DFT results

PET-MAD-S 1.6 (machine-learned potential) predicts that PtSbAs in P2₁3, no. 198 has a longitudinal wave velocity of the polycrystalline aggregate of 4.339 km s⁻¹, a transverse sound velocity v_t of the polycrystalline aggregate of 2.472 km s⁻¹ and a Debye temperature (elastic) of 298.3 K. PET-OMAD-S (machine-learned potential) gives Ta₄Pt in I4/m, no. 87 a volume per atom of 17.1 A^3/atom. HISS predicts that an Al substitutional on Zn in ScCo₄Zn in F4̄3m, no. 216 (1/4 substitution) has a D(E) averaged from about 0.4 eV below to about 0.4 eV above E_F of 0.265 states/eV per atom, a DOS spin polarization near E_F of 35.09 %, a net spin magnetisation per cell of 27.89 μ_B and a highest spin magnetic moment among all atomic sites of 2.086 μ_B. BLYP predicts that the Sc₆PtCu₅(010) surface in Cmmm, no. 65 (thickness t = 20.5 Å) has an E_vac − E_F of 3.16 eV. HSE12s gives the (11-20) surface of CaMg5P4 in P-3m1 (8.4 Å film) a calculated minimum direct energy gap of 1.913 eV. DFT-HSE06 gives a neutral H vacancy in Rb₂PdH₆ in Fm3̄m, no. 225 (36-atom host supercell, chemical potentials taken from the elemental phases) (remark: doubtful: it includes the strain energy of another functional's geometry) a formation energy E_f of 0.91 eV. DFT-PBEsol gives a Mg substitutional on Ag (6-fold site) in LaAg₅ in P6/mmm, no. 191 (1/30 substitution) (remark: doubtful) an energy of substitution of -0.15 eV. DFT-HSE06 predicts that a Nb substitutional on Si in silicon(IV) oxide in P6₃22, no. 182 (1/12 substitution) (remark: doubtful: it includes the strain energy of another functional's geometry) has an energy of substitution of 2.33 eV. MACE-MPA-0 (machine-learned potential) gives Ba₃Sr₃SnGeO₂ in R3̄m, no. 166 a C44 of 29.33 GPa, an ω_max(Γ) of the simulation cell of 290.3 cm⁻¹, a Poisson's ratio from the Hill-averaged bulk and shear moduli of 0.226, a longitudinal wave velocity of the polycrystalline aggregate of 4.106 km s⁻¹, a transverse sound velocity v_t of the polycrystalline aggregate of 2.442 km s⁻¹ and a Debye temperature (elastic) of 260.4 K. DFT-PBEsol gives Fr₂ThI₆ in P3̄m1, no. 164 a volume per atom of 46.6 A^3/atom. PET-OMat-S (machine-learned potential) predicts that CaZnP in C2/m, no. 12 (remark: without LO-TO splitting) has a highest phonon wavenumber at q = 0 (without LO–TO splitting) of 263 cm⁻¹. PET-OMat-S (machine-learned potential) predicts that MoMn₂Al in P4/mmm, no. 123 has a volume per atom of 12.8 A^3/atom.